## zircon-type HfSiO4, diffusion of interstitial Pd, path: the lowest for long-range travel along one line, charge +2
hybrid DFT (HSE06) results
remark: not checked against measurements
lowest eigenvalue of the saddle-point elastic dipole tensor relative to the orientation-averaged ground state (positive for lattice expansion): -2.8 eV
intermediate principal value of the saddle-point elastic dipole tensor relative to the orientation-averaged ground state (positive = expansive): 1.3 eV
largest eigenvalue of ΔPij = Pij(saddle) − ⟨Pij(ground state)⟩ averaged over orientations (positive for lattice expansion): 2.0 eV

## zinc-blende GaP (F-43m), As migration by the vacancy mechanism, path: the lowest for long-range travel, on P's site, paired with a vacancy of P, charge -1
DFT (PBEsol) results
remark: a rival form or path lies close; not checked against measurements
lowest eigenvalue of the saddle-point elastic dipole tensor relative to the orientation-averaged ground state (positive for lattice expansion): -5.9 eV
intermediate principal value of the saddle-point elastic dipole tensor relative to the orientation-averaged ground state (positive = expansive): 3.3 eV
largest eigenvalue of ΔPij = Pij(saddle) − ⟨Pij(ground state)⟩ averaged over orientations (positive for lattice expansion): 13.2 eV

## 3C-SiC, diffusion of interstitial Pd, path: the lowest for long-range travel, charge +1
DFT (PBEsol) results
remark: not checked against measurements
lowest eigenvalue of the saddle-point elastic dipole tensor relative to the orientation-averaged ground state (positive for lattice expansion): -6.9 eV
intermediate principal value of the saddle-point elastic dipole tensor relative to the orientation-averaged ground state (positive = expansive): -4.2 eV
largest eigenvalue of ΔPij = Pij(saddle) − ⟨Pij(ground state)⟩ averaged over orientations (positive for lattice expansion): 11.2 eV

## bixbyite Sc2O3, diffusion of interstitial Ag, path: the lowest for long-range travel, charge +1
hybrid DFT (HSE06) results
remark: a rival form or path lies close; not checked against measurements
lowest eigenvalue of the saddle-point elastic dipole tensor relative to the orientation-averaged ground state (positive for lattice expansion): -1.6 eV
intermediate principal value of the saddle-point elastic dipole tensor relative to the orientation-averaged ground state (positive = expansive): 5.7 eV
largest eigenvalue of ΔPij = Pij(saddle) − ⟨Pij(ground state)⟩ averaged over orientations (positive for lattice expansion): 8.9 eV

## cubic Y2O3, Vac_O-mediated F_O diffusion, path: the lowest for long-range travel, charge +3
DFT (PBEsol) results
remark: the pair may not be bound; a rival form or path lies close; not checked against measurements
lowest eigenvalue of the saddle-point elastic dipole tensor relative to the orientation-averaged ground state (positive for lattice expansion): -2.0 eV
intermediate principal value of the saddle-point elastic dipole tensor relative to the orientation-averaged ground state (positive = expansive): 3.3 eV
largest eigenvalue of ΔPij = Pij(saddle) − ⟨Pij(ground state)⟩ averaged over orientations (positive for lattice expansion): 6.4 eV

## wurtzite BeO, diffusion of interstitial Cr, path: the lowest for long-range travel, charge 0
DFT (r2SCAN) results
remark: the supercell may bias an open shell's anisotropy; not checked against measurements
lowest eigenvalue of the saddle-point elastic dipole tensor relative to the orientation-averaged ground state (positive for lattice expansion): -12.7 eV
intermediate principal value of the saddle-point elastic dipole tensor relative to the orientation-averaged ground state (positive = expansive): -0.6 eV
largest eigenvalue of ΔPij = Pij(saddle) − ⟨Pij(ground state)⟩ averaged over orientations (positive for lattice expansion): 21.0 eV

## tetragonal GeO2, diffusion of interstitial Ta, path: the lowest for long-range travel along one line, charge +3
DFT (r2SCAN) results
remark: a rival form or path lies close; not checked against measurements
lowest eigenvalue of the saddle-point elastic dipole tensor relative to the orientation-averaged ground state (positive for lattice expansion): -16.9 eV
intermediate principal value of the saddle-point elastic dipole tensor relative to the orientation-averaged ground state (positive = expansive): -5.0 eV
largest eigenvalue of ΔPij = Pij(saddle) − ⟨Pij(ground state)⟩ averaged over orientations (positive for lattice expansion): 7.2 eV

## cassiterite (SnO2), diffusion of interstitial vanadium, path: the lowest for long-range travel along one line, charge +3
hybrid DFT (HSE06) results
remark: the supercell may bias an open shell's anisotropy; not checked against measurements
lowest eigenvalue of the saddle-point elastic dipole tensor relative to the orientation-averaged ground state (positive for lattice expansion): 2.7 eV
intermediate principal value of the saddle-point elastic dipole tensor relative to the orientation-averaged ground state (positive = expansive): 3.6 eV
largest eigenvalue of ΔPij = Pij(saddle) − ⟨Pij(ground state)⟩ averaged over orientations (positive for lattice expansion): 3.6 eV

## zircon-type ZrSiO4, diffusion of interstitial Ru, path: the lowest for long-range travel, charge +1
DFT (r2SCAN) results
remark: a change of spin could lower the barrier; a rival form or path lies close; the supercell may bias an open shell's anisotropy; not checked against measurements
lowest eigenvalue of the saddle-point elastic dipole tensor relative to the orientation-averaged ground state (positive for lattice expansion): -2.2 eV
intermediate principal value of the saddle-point elastic dipole tensor relative to the orientation-averaged ground state (positive = expansive): 4.6 eV
largest eigenvalue of ΔPij = Pij(saddle) − ⟨Pij(ground state)⟩ averaged over orientations (positive for lattice expansion): 5.5 eV

## sphalerite-type CdTe, Vac_Te-mediated P_Te diffusion, path: the lowest for long-range travel, charge +1
DFT (r2SCAN) results
remark: not checked against measurements
lowest eigenvalue of the saddle-point elastic dipole tensor relative to the orientation-averaged ground state (positive for lattice expansion): -10.6 eV
intermediate principal value of the saddle-point elastic dipole tensor relative to the orientation-averaged ground state (positive = expansive): -9.0 eV
largest eigenvalue of ΔPij = Pij(saddle) − ⟨Pij(ground state)⟩ averaged over orientations (positive for lattice expansion): -1.2 eV

## cubic BAs, diffusion of interstitial Ru, path: the lowest for long-range travel, charge 0
DFT (r2SCAN) results
remark: not checked against measurements
lowest eigenvalue of the saddle-point elastic dipole tensor relative to the orientation-averaged ground state (positive for lattice expansion): -2.3 eV
intermediate principal value of the saddle-point elastic dipole tensor relative to the orientation-averaged ground state (positive = expansive): 5.0 eV
largest eigenvalue of ΔPij = Pij(saddle) − ⟨Pij(ground state)⟩ averaged over orientations (positive for lattice expansion): 13.0 eV

## CaF2 (Fm-3m), Ag migration by the interstitial mechanism, path: the lowest for long-range travel, charge 0
hybrid DFT (HSE06) results
remark: the supercell may bias an open shell's anisotropy; not checked against measurements
lowest eigenvalue of the saddle-point elastic dipole tensor relative to the orientation-averaged ground state (positive for lattice expansion): -3.2 eV
intermediate principal value of the saddle-point elastic dipole tensor relative to the orientation-averaged ground state (positive = expansive): -0.3 eV
largest eigenvalue of ΔPij = Pij(saddle) − ⟨Pij(ground state)⟩ averaged over orientations (positive for lattice expansion): 5.2 eV